Compound; Space group; Functional; Result
BaSrTlTaO6; F-43m, #216; BEEF-vdW; ΔEf -2.45 eV per atom
Ta2HfSi2C5; P3m1, #156; OFR2; V/N 12.9 A^3/atom